Computed values

Pd3PtSi2 [Pmc2_1] by DFT (r2SCAN) → atomic volume 14.3 Å³/atom